At the LAK on r2SCAN geometries level, a Ga atom (bonded to 4 O at 1.80 to 1.86 Å) in amorphous In-Ga-Zn-O (In:Ga:Zn = 5:1:3) (defect-free, quenched sample 2) (remark: such values missed their lab check; a learned potential made the glass) shows a C_Q(⁷¹Ga) of 13.0 MHz. According to LAK on r2SCAN geometries, a Ga atom (bonded to 4 O; 3.77 Å from the defect) at interstitial H (charge -1; as a hydroxyl; nearest metals Zn at 2.3 Å, In at 2.6 Å, Ga at 2.7 Å, In at 2.8 Å and Ga at 2.8 Å) in amorphous In-Ga-Zn-O (In:Ga:Zn = 1:1:4) (remark: such values missed their lab check; a learned potential made the glass; it may ionize in a larger cell; metals trap two of the electrons, and in HSE06 such forms are almost never as stable as charge +1; the sign means little, as η is near 1) has a C_Q(⁷¹Ga) of -14.1 MHz.